Simulation summary

At the r2SCAN+rVV10 level, a free-standing (101) film of 5 cation layers cut from tetragonal (P42/nmc) ZrO2 (indexed on a 3.6 × 3.6 × 5.2 Å cell, with 1 × (O added as a peroxide) on each face per 45 Å² cell) (remark: not checked against measurements; the k-mesh can miss a band edge) shows an ionisation energy (mean of both faces) of 6.80 eV, an average electron affinity (EA) of the top and bottom surfaces of 3.54 eV and a calculated bandgap (counting any surface states) of 3.26 eV.

At the r2SCAN+rVV10 level, a freestanding ($\bar{1}$01)-oriented monoclinic Hf$_{0.5}$Zr$_{0.5}$O$_2$ (P21/c) thin film with a thickness of 6 cation layers (Hf planes alternating with Zr planes, no capping or adsorbates) (remark: the same calculation in HSE06 missed its lab check; the k-mesh can miss a band edge) shows an IE from the bulk valence band edge (two-face mean) of 6.79 eV.

At the r2SCAN+rVV10 level, a free-standing HfO$_2$ slab (parent phase: polar orthorhombic Pca21, orientation: (001), cation layers: 6) (polar c axis, NH$_2$⁻ groups added to the positive face and H⁺ ions to the negative face, 1 of each per 26 Å² surface cell) (remark: not checked against measurements; sensitive to the arrangement of H; the k-mesh can miss a band edge) shows an ionization energy (IE) of the surface toward which the polarization points of 5.11 eV, an ionization energy of the negative polar surface of 6.40 eV, a χ (P⁺ surface) of 1.46 eV, a P− surface electron affinity of 2.75 eV and a calculated bandgap (counting any surface states) of 3.65 eV.